Simulation summary

[HSE06] monoclinic HfO2 (#14), Ir_{i}, charge +2, spin 1/2, about Ci symmetry, nucleus: Ir with 4 O at 2.01 to 2.03 Å and 2 Hf at 2.58 Å, part of the defect and with the most spin (remark: transition-metal guests' couplings missed their lab check; much of the isotropic part may be the PAW potential's error; the PAW potential made test molecules' isotropic parts too large; the orbital term is left out, and may be large; the isotropic part lacks core polarization; in a test radical the isotropic part was over 25% off the all-electron value): ¹⁹³Ir isotropic hyperfine coupling constant A_iso = 305 MHz
[PBEsol on HSE06 geometries] wurtzite GaN (P63mc), interstitial Ir, charge +2, spin 1/2, about Cs symmetry, nucleus: Ir with 3 N at 1.74 to 2.18 Å and 4 Ga at 2.33 to 2.73 Å, part of the defect and with the most spin (remark: transition-metal guests' couplings missed their lab check; this charge is never the stable one; much of the isotropic part may be the PAW potential's error; the PAW potential made test molecules' isotropic parts too large; the orbital term is left out, and may be large; the isotropic part lacks core polarization): ¹⁹³Ir isotropic hyperfine coupling constant A_iso = 1.10 MHz